Calculated properties

## WOF$_{4}$ adsorbed at 3.2 N(CH$_{3}$)$_{2}$ nm⁻² precoverage on the Si-terminated tetragonal WSi$_{2}$(112) surface, in-plane cell area 1.24 nm²
rev-vdW-DF2 results
shortest O-Si distance (adsorbate O, surface Si): 1.81 Å
r$_{max}$(W–F), adsorbate-internal bonds: 1.91 Å
W–O bond length in the adsorbate: 1.78 Å

## MoOCl$_{4}$/CoSi$_{2}$(111) adsorption system, bare substrate with Si-Co-Si trilayer termination, molecularly adsorbed at 0.91 per nm²
vdW-DF2 results
remark: partly dissociated, with a bond stretched by over 18%; at best metastable, as a reacted form is lower in r2SCAN+rVV10
shortest adsorbate–surface O–Si distance: 1.68 Å

## O* on Si-terminated NbSi$_{2}$(10$\bar{1}$2) pre-covered with 13.7 O nm⁻², in-plane cell area 1.53 nm²
rev-vdW-DF2 results
remark: the surface itself rearranges; the layer rearranges into a higher form than its reference, and a lower one may exist; the layer has a lower arrangement that the search missed; may include a further rebuilding of the surface
shortest O-Si distance (adsorbate O, surface Si): 1.66 Å